First-principles data

cotunnite-type MgH2 was studied in r2SCAN, where its 1s orbital population per H atom (occupied states) equals 1.7 and its mean energy of the filled hydrogen 1s states measured from the valence band edge equals -3.80 eV.

Within r2SCAN, Nd2Ti2O5S2 in I4/mmm is found to have a 5d orbital population per Nd atom (occupied states) of 1.6, a mean energy of the filled neodymium 5d states measured from the valence band edge of -3.38 eV, a 3d orbital population per Ti atom (occupied states) of 2.0, a mean energy of the filled titanium 3d states measured from the valence band edge of -4.59 eV, a 2p orbital population per O atom (occupied states) of 4.9 and a mean energy of the filled oxygen 2p states measured from the valence band edge of -3.76 eV.

AgAuNb2Se4 in P-3m1 was studied in r2SCAN, where its 4p orbital population per Se atom (occupied states) equals 4.4 and its occupied Se 4p band center relative to the Fermi level equals -4.06 eV.

Sc2NiPdGa4 in Amm2 was studied in r2SCAN, where its 3d orbital population per Sc atom (occupied states) equals 1.8, its occupied Sc 3d band center relative to the Fermi level equals -1.98 eV, its 3d orbital population per Ni atom (occupied states) equals 8.9, its occupied Ni 3d band center relative to the Fermi level equals -1.96 eV, its 4d orbital population per Pd atom (occupied states) equals 9.2 and its occupied Pd 4d band center relative to the Fermi level equals -3.96 eV.